DFT results

interstitial O atom in the vicinity of the a-HfO₂/a-In₃GaZn₂O₈ interface (amorphous In₃GaZn₂O₈ side of interface 2, depth 4.3 Å, bound to 2 In and 2 Zn in the +2 charge state, 3 In and 1 Zn in the -2 state) was studied in HISS (remark: one site in one model; shallow levels aren't counted; includes a wider rearrangement of the stack; the defect moves or rebonds away from this site; its depth differs with its charge), where its equilibrium trap charge state with EF at Ev of a-In₃GaZn₂O₈ equals 2 e and its equilibrium charge state at EF = EC in a-In₃GaZn₂O₈ equals -2 e.

Within PBE0-D3(BJ) on r2SCAN+rVV10 geometries, the reaction Al-O + HBr → Al-Br + H-O of one molecule with one Al-O bond in amorphous phase of Al₃O₃N (for a single 1.95 Å bond selected for its low transition-state energy, attacked Al coordinated by 4 O and 1 N, leaving O by 3 Al at 109° and 138° to that bond) (remark: a learned potential made the glass; the molecule falls apart with no barrier) is found to have a calculated zone-center band gap of the reacted supercell of 5.63 eV.

Within PBEsol on rescaled r2SCAN geometries, cleavage through a sheet of Ge on Al sites in the (10-10) plane of hexagonal aluminum nitride (No. 186) (wurtzite-type, 1 Ge per 4 planar primitive cells (1.62 at./nm²), electrically neutral cell, fracture through the 1.79 Å gap between atomic planes, Al and N in the outermost layer of each face) (remark: not checked against measurements; may depend on the slab's thickness) is found to have a segregation energy per Ge atom from the bulk to the relaxed fracture surface (negative for an embrittler) of -2.72 eV, a relative change in relaxed W_sep vs. the pure crystal of -15.0 % and a relaxed cleavage energy (sum over both faces) of 3.99 J m⁻².

A nickel substitutional on hafnium (Ni_{Hf}) in tetragonal hafnium silicate (No. 141) (charge 0, spin 1, about C1 symmetry, nucleus: O with 1 Si at 1.61 Å, 1 Ni at 2.02 Å and 1 Hf at 2.08 Å, 2.02 Å from the atom with the most spin) was studied in r2SCAN on HSE06 geometries (remark: in a test radical the isotropic part was over 25% off the all-electron value), where its isotropic ¹⁷O HFCC equals -22.1 MHz and its ¹⁷O dipolar hyperfine coupling T (A∥ = a_iso + 2T) equals -6.67 MHz.

One impact of a neutral 50 eV Ar atom on uncovered Mo(110) substrate (55° off-normal incidence, aimed along a line 1.28 Å from one top-layer Mo atom and 1.59 Å from another, substrate temperature 0 K, at the instant of maximum force on the projectile) was studied in r²SCAN (remark: not checked against measurements; one trajectory, not a mean), where its potential energy referenced to the undisturbed surface and a distant projectile equals 12.45 eV.

Within ωB97M(2) with measured sublimation enthalpies, the reaction Co(tmeda)Cl2(g) + 1/2 (CH3)3CNH2(g) → Co(s) + 5/6 tmeda(g) + 1/2 CH3C(CH2)NH2(g) + 7/12 C2H4(g) + 1/3 HCN(g) + 2 HCl(g) (tmeda: tetramethylethylenediamine) (remark: the same calculation in ωB97M-V missed its lab check) is found to have an enthalpy change of the reaction at 298 K of 3.14 eV.

F on O's site next to Y on Hf's site in HfO2 (Pca21) (charge +1, spin 1/2, on the O site with 3 Hf at a mean 2.10 Å, about C1 symmetry, nucleus: Hf with 7 O at 2.09 to 2.23 Å, 2.12 Å from the atom with the most spin) was studied in PBEsol on HSE06 geometries (remark: the electron may be partly the host's own; the isotropic part lacks core polarization), where its ¹⁷⁷Hf isotropic hyperfine parameter a_iso equals -13.6 MHz and its ¹⁷⁷Hf anisotropic hyperfine parameter b (A∥ = a + 2b) equals -0.40 MHz.

a Si dangling bond back-bonded to three O atoms near the SiO₂/Si(110) interface (4.3 Å into the amorphous SiO2 from interface 2, total charge 0, reaction: Si-H + HF → Si-F + H2) was studied in r2SCAN+rVV10 (remark: one path at one site in one model; not checked against measurements), where its relative energy of the transition structure (zero: neutral passivated defect alone + gaseous HF) equals 1.09 eV, its final-state energy minus the summed energies of the separate neutral passivated site and gas-phase HF molecule equals -1.48 eV and its reaction energy for infinitely separated reactants and products equals -1.49 eV.

Zn_6 cluster on TiN(111) with NH at 100% of the next-layer N sites (putative global minimum, unreacted with the surface) was studied in GGA-PBEsol (remark: the same calculation in r2SCAN+rVV10 missed its lab check; includes a change of depth between the clusters; an idealized termination), where its binding energy relative to separate adsorbed clusters of 4 and 2 atoms (positive if bound) equals 0.88 eV and its binding energy relative to separate adsorbed clusters of 3 and 3 atoms (positive if bound) equals 1.43 eV.

the gas-phase proton-transfer reaction SiH₂I₂ + CH₃CH(CH₃)OH → SiH₂IOCH(CH₃)₂ + HI was studied in ωB97X-D3(BJ), where its ΔS of reaction at 1 bar and 298 K equals -23.3 J/(mol K) and its change in zero-point energy on reaction equals -11.0 kJ/mol.

The reaction N2H4 → NHNH2* + H* (dissociative adsorption) on bare TiO₂(110) (rutile) (1.15 nm² surface cell) was studied in r2SCAN+rVV10 (remark: sensitive to the slab's thickness), where its new H-O bond length in the product equals 0.97 Å and its new N-Ti bond length in the product equals 2.00 Å.

the gas-phase proton-transfer reaction Si(OCH₃)₄ + HBr → SiBr(OCH₃)₃ + CH₃OH was studied in ωB97X-D3(BJ), where its ΔS‡(298 K, 1 bar) relative to separated reactants on the singlet surface equals -166.6 J/(mol K) and its ZPE contribution to ΔH‡ relative to the separated reactants on the singlet surface equals 18.8 kJ/mol.

Within r²SCAN, a Zn atom (bonded to 3 O; 3.88 Å from the defect) at an O vacancy holding one H (charge -1; as H on metal; the missing O was bonded to 2 In, 1 Ga and 1 Zn; nearest metals Ga at 1.8 Å, In at 2.1 Å, In at 2.2 Å, Zn at 2.2 Å and In at 3.5 Å) in In-Ga-Zn oxide (amorphous, 5:1:3 metal atomic ratio) (remark: not checked against measurements; a learned potential made the glass; it may ionize in a larger cell; metals trap two of the electrons, and in HSE06 such forms are almost never as stable as charge +1; without the cell's charged background, about 0.2 eV higher per unit of positive charge; with the core hole its sign may differ) is found to have an initial-state zinc 1s core-electron binding energy minus its mean value in the film without defects of 1.01 eV and an initial-state zinc 1s core-electron binding energy minus that of the same atom without the defect of 0.05 eV.

Within r²SCAN, an O atom (of a hydroxyl; neighbours In at 2.12 Å (which has 4 O), In at 2.32 Å (5 O), In at 2.60 Å (6 O); H at 0.973 Å; 0.97 Å from the defect) at interstitial H (charge +1; as a hydroxyl; nearest metals In at 2.5 Å, In at 2.7 Å, In at 2.8 Å, Zn at 2.9 Å and Zn at 3.1 Å) in In-Ga-Zn oxide (amorphous, 2:1:3 metal atomic ratio) (remark: not checked against measurements; a learned potential made the glass; without the cell's charged background, about 0.2 eV higher per unit of positive charge; with the core hole its sign may differ) is found to have an initial-state oxygen 1s core-electron binding energy minus its mean value in the film without defects of 1.29 eV and an initial-state oxygen 1s core-electron binding energy minus that of the same atom without the defect of 1.48 eV.

An S atom (bonded to 2 H, and to Zr of the surface; donating an H bond to O) of intact adsorbed H2S on hydroxylated monoclinic ZrO2(-111), with 4.5 bridging OH per nm² (coverage 0.75 per nm²) was studied in r2SCAN+rVV10 (remark: at best metastable, as a reacted form is lower), where its distance from S to its nearest bonded H neighbour equals 1.35 Å, its distance from S to its farthest bonded H neighbor equals 1.36 Å, its distance from adsorbate S to the bonded surface Zr atom equals 2.93 Å, its H···O distance as donor D in D–H···O equals 1.97 Å and its height z (z = 0 at the top heavy atom of the adsorbate-free surface) equals 1.3 Å.

Within GGA-PBEsol, the band of the up-and-down vibration of H bonded to three Rh (one mode per cell) at the reacting site before the step Cl* + H* → HCl (earlier: HCl dissociates at a bond to H) on bare (111)-oriented Rh (cell area 1.0 nm²) (remark: such values missed their lab check in r2SCAN+rVV10) is found to have a harmonic wavenumber of 1138 cm-1.

Within RPBE, Ga diffusion along the (11-21)[1-100] symmetric tilt grain boundary in hcp Ru (remark: the same calculation in r2SCAN missed its lab check) is found to have a Ga_Ru–V_Ru pair migration barrier along [11̄00] of 1.34 eV and a Ga_Ru–V_Ru pair migration barrier along [112̄6̄] of 1.37 eV.

Within RPBE//rev-vdW-DF2, CH₃CH₂OH(ads) → CH₃CHOH(ads) + H(ads) on Ir(111) at a Cl precoverage of 7.8 nm⁻² (surface cell area 1.03 nm²) (remark: the search may have missed a lower arrangement of the layer; the barrier may be too low, as DFT didn't follow the whole path; the top lies below the separated reactants or products) is found to have an activation barrier for the back reaction starting from separately adsorbed products of -0.29 eV and a transition-state energy referenced to the vapor-phase reactant of 1.40 eV.

Within r2SCAN on HSE06 geometries, a hydrogen interstitial defect next to a lanthanum substitutional on hafnium (Hᵢ–La_{Hf}) in HZO (No. 7) (polar orthorhombic phase, Hf and Zr in alternate (001) planes, charge +1, spin 1/2, about C1 symmetry, nucleus: Zr with 7 O at 2.01 to 2.35 Å, 2.11 Å from the atom with the most spin) (remark: a lower, rearranged state exists; the isotropic part is numerically unsure by about 3 MHz; the isotropic part lacks core polarization; in a test radical the isotropic part was over 25% off the all-electron value) is found to have an a_iso(⁹¹Zr) of 11.7 MHz.

yttrium-doped HfO₂ in the polar Pca2_1 phase, Y on 12.5% of cation sites with compensating V_O on 3.12% of O sites ((001) thin film, in-plane biaxial strain 0%, one Hf₂₈Y₄O₆₂ quasirandom supercell, homogeneous ferroelectric switching with the path passing through the tetragonal polymorph) was studied in r2SCAN+rVV10 (remark: this method missed its lab check; the tetragonal structure is distorted; real films switch at far lower fields), where its forward-switching intrinsic Ec, from the steepest gradient of the energy–polarization path equals 11.1 MV/cm and its theoretical intrinsic coercivity from the steepest slope of the polarization-reversal path, backward equals 8.6 MV/cm.

An In atom (bonded to 6 O at 2.12 to 2.23 Å) (the lower in coupling of 2 such) in In₂O₃ (amorphous) (non-defective cell, melt-quench realization 6) was studied in r2SCAN with semicore states (remark: such values missed their lab check, which had only other elements; a learned potential made the glass; the sign means little, as η is near 1), where its ¹¹⁵In quadrupolar coupling constant C_Q equals -140 MHz.

amorphous SiO₂ (densified) containing one interstitial Ir atom (+3 charge state, Fermi level at the middle of the gap, averaged over supercells using the most stable site in each) was studied in HSE06 on r2SCAN geometries (remark: not checked against measurements; the glass is a bond-switching model), where its solution energy relative to a free iridium atom equals 2.91 eV.

Within harmonic transition-state theory on RPBE//rev-vdW-DF2, the reaction SiH3CH3* → CH3* + SiH3* on Co/Si-terminated CoSi(100) precovered with 3.2 Me-amd per nm² (1.56 nm² cell, Me-amd: N,N'-dimethylacetamidinate) (remark: the layer has a lower arrangement that the search missed) is found to have a lg(k_rev/s⁻¹) at 300 °C, site-normalised, unit coverages of 1.3 and a log₁₀ of the reaction probability per gas-surface collision at 300 °C, without blocking by the layer of -25.9.

Within RPBE on rescaled r2SCAN geometries, a free-standing 1.47 nm thick (100) film of orthorhombic Cu₃Al (No. 59) (7 atomic layers, a and b labelled so that a is the shorter) (remark: not checked against measurements) is found to have an energy ΔE above the bulk crystalline phase (T = 0 K) of 0.120 eV atom⁻¹ and an effective surface energy γ_eff at 0 K (excess energy per nominal area) of 1.12 J m⁻².

Within r2SCAN+rVV10, lithium and titanium co-doped zinc blende GaN, 12.5 at.% Li and 25 at.% Ti on the cation sublattice (zero pressure, one Ga₃₀Ti₁₂Li₆N₄₈ SQS) (remark: not checked against measurements) is found to have an a-axis lattice parameter of 4.523 Å.

An O atom (bonded to 2 Zr at 1.92 to 2.07 Å and 1 Ti at 2.07 Å; 3.3 Å from the defect's centre; 2.0 Å into the monoclinic ZrO2(010) from the electrode's outer plane) at Cl on O's site (2.3 Å into the monoclinic ZrO2(010) from the electrode's outer plane) in a stack of m-phase ZrO₂(010) film between TiN(001) contacts was studied in LAK ΔSCF on r2SCAN geometries (remark: atoms' shifts narrowly missed their lab check; one small model of the interface; the stack has a lower, rebuilt form; includes a wider rearrangement of the stack; the stack's own moments are left out), where its change in the same atom's O 1s binding energy on introducing the defect equals 0.65 eV.

Within LAK on r2SCAN geometries, an O atom (bonded to 4 Zn; 3.54 Å from the defect) at an O vacancy holding one H (charge +1; as H on metal; the missing O was bonded to 1 In and 3 Zn; nearest metals Zn at 2.1 Å, Zn at 2.2 Å, Zn at 2.4 Å, In at 2.4 Å and Zn at 3.1 Å) in indium zinc oxide (amorphous, 1 In per 5 Zn) (remark: such values missed their lab check; a learned potential made the glass; the sign means little, as η is near 1) is found to have a C_Q (e²qQ/h) of ¹⁷O of 1.90 MHz.

A copper interstitial defect next to a lanthanum substitutional on aluminum (Cuᵢ–La_{Al}) in α-alumina (No. 167) (charge +3, spin 1, about C1 symmetry, nucleus: O with 1 Cu at 1.87 Å, 3 Al at 1.89 to 2.11 Å and 1 La at 2.53 Å, 1.87 Å from the atom with the most spin) was studied in HSE06, where its principal component of A(¹⁷O) with the smallest absolute value equals -1.07 MHz, its intermediate-magnitude principal value of the ¹⁷O hyperfine tensor equals -1.17 MHz, its largest-magnitude principal value of the ¹⁷O hyperfine tensor equals -53.7 MHz and its core-polarisation term of the isotropic ¹⁷O HFCC equals 14.0 MHz.

the aqueous-phase hydrolysis of the In-O linkage by H₃O⁺ in the InCl₂(H₂O)-OIn(OH)₂(H₂O) cluster representing In₂O₃ (hydrolysis reaction, 3 additional explicit waters, etchant concentration 1 mol/L) was studied in LC-ωPBE-D3(BJ)/SMD//B3LYP-D4 (remark: this method missed its lab check; includes the metal's uptake of water; the metal may hold too few waters; forms with a further bridge, which can be much lower, were left out), where its ΔGRC relative to isolated reactants (T = 25 °C) equals -67.4 kJ/mol, its free energy barrier to In–O bond breaking measured from the isolated reactants at 25 °C equals -30.4 kJ/mol and its ΔGPC relative to isolated reactants (T = 25 °C) equals -36.0 kJ/mol.

Within r2SCAN with semicore states, an O atom (bonded to 3 Ga at 1.89 to 1.96 Å) (the higher in coupling of 2 such) in gallium zinc oxide (amorphous, 5 Ga per 1 Zn) (non-defective cell, melt-quench realization 4) (remark: such values missed their lab check; a learned potential made the glass) is found to have a C_Q (e²qQ/h) of ¹⁷O of 5.50 MHz.

Al(CH₃)₂Cl* → Al(CH₃)Cl* + CH₃* over RhAl(110) terminated by Al and Rh, F precoverage 11.9 nm⁻² (surface cell area 1.01 nm²) was studied in harmonic transition-state theory on r2SCAN+rVV10//rev-vdW-DF2 (remark: the same calculation in rev-vdW-DF2 missed its lab check on clean surfaces' barriers; the surface itself rearranges; the layer rearranges into a higher form than its reference, and a lower one may exist; an adsorbed state may be short-lived; it may split as it lands; the layer has a lower arrangement that the search missed; the saddle has no imaginary mode on a rigid slab; may include a further rebuilding of the surface; may be too fast, as any rise to the separated fragments isn't counted), where its log10 of the rate constant of the forward reaction in s⁻¹ at 200 °C equals 12.1, its log10 of the rate constant of the forward reaction in s⁻¹ at 300 °C equals 12.1 and its log10 of the rate constant of the forward reaction in s⁻¹ at 400 °C equals 12.2.

A hafnium substitutional on silicon next to a fluorine substitutional on oxygen (Hf_{Si}–F_{O}) in alpha-quartz silica (No. 154) (charge 0, spin 1/2, about C1 symmetry, nucleus: Si with 3 O at 1.61 to 1.62 Å, with the most spin) was studied in HSE06 (remark: this charge is never the stable one), where its Voronoi spin population of the atom equals 0.473 electrons, its PAW-sphere s spin population of the atom equals 0.080 electrons, its p-orbital spin population in the atom's PAW sphere equals 0.115 electrons and its integrated d spin density inside the atomic PAW sphere equals 0.027 electrons.